Calculated properties

Within PBEsol on r2SCAN geometries, an added Ga atom in a-Ru80P20 (largest interstitial voids as initial sites, relaxed, arithmetic mean over sites) (remark: not checked against measurements; a learned potential made the glass) is found to have a solution energy (against bulk Ga) of -0.03 eV and a solution energy at the easiest hop's saddle (against bulk Ga) of 1.07 eV.